Simulation summary

We ran PET-OMat-S (machine-learned potential) on Zr₃Pt₄Sb₄ (I4̄2m, tetragonal) and found that its mean atomic volume is 23.5 Å3/atom.

When magnesium boronitride (Mg₃BN₃) (P4/mmm, tetragonal) is calculated with TASK, the onset of the high-absorption region (α ≥ 10/μm) is 4.505 eV, the optical reflectance for 589 nm light is 12.24 %, the n at 589 nm is 2.072, the Im(ñ) at 589 nm is 0.080, the n at 193 nm is 2.205 and the Im(ñ) at 193 nm is 0.388.

When FrCu₃S₂ (P3̄m1, trigonal) is calculated with PET-MAD-S 1.6+D3(BJ) (machine-learned potential) (remark: doubtful: it relaxed to a cell whose proportions differ from the given one's by over 8%), the Voigt–Reuss–Hill shear modulus is 6.64 GPa, the polycrystalline Young's modulus (Hill) is 17.49 GPa, the C11 is 27.88 GPa, the C12 is 7.30 GPa, the C13 is 14.54 GPa and the C33 is 16.19 GPa.

When Lu₂SbTe (Fd3̄m, cubic) is calculated with SCAN+rVV10 (remark: doubtful: it includes the strain energy of another functional's geometry), the formation energy per atom is -1.17 eV atom⁻¹.

When chalcopyrite silver gallium disulfide (I4̄2d, tetragonal) (+1.6% biaxial strain in the (100) plane, other dimensions held) is calculated with GW (G0W0 from HSE06), the calculated Eg^dir is 2.500 eV. In the lab, unstrained AgGaS2 (chalcopyrite, I-42d) shows a band gap of 2.64 eV (298 K, direct).

We ran SCAN+rVV10 on Cs3O4F (I4/mmm) and found that its near-Fermi-level density of states (DOS, window half-width ≈ 0.2 eV) is 1.592 states/eV per atom.

We ran GGA-PBEsol on Os₄Ni₅ (I4/mmm, tetragonal) and found that its C33 is 483.8 GPa, its C44 is 183.3 GPa, its Poisson's ratio (Hill) is 0.297, its polycrystalline longitudinal sound velocity is 5.509 km/s, its polycrystalline transverse sound velocity is 2.962 km/s and its θD from the mean sound velocity is 429.2 K.

When CdHg3Zn4S8 (P3m1) is calculated with GGA-PBEsol, the calculated bandgap is 0.30 eV.